Calculated properties

crystal; system; functional; remark; reaction energy from separated reactants to product [eV]
Si0.5Ge0.5(100)-(2×1), with one F on each dimer atom; etch step H(g) → H (on the site's neighbour Si), with the surface's Si-Si parted (the first reaction of H• near the Ge-Si back bond of (*Ge)(*Si)(*SiF)GeF), near the site: one Si that starts bonded to Si at 2.34, Si at 2.37, Si at 2.37 and Ge at 2.40 Å, 1.22 nm² cell; RPBE//r²SCAN+rVV10; "not checked against measurements; one random arrangement of the alloy"; -0.89